Computed values

[r2SCAN] SiTaTi (Ima2): mass density = 9.070 g/cm³, average nearest-neighbour interatomic distance = 2.580 Å, a-axis lattice constant = 4.993 Å, unit-cell parameter b = 6.144 Å, length of lattice vector c = 6.133 Å, mean distance d_avg of the 15 nearest atoms from the Ti site = 2.993 Å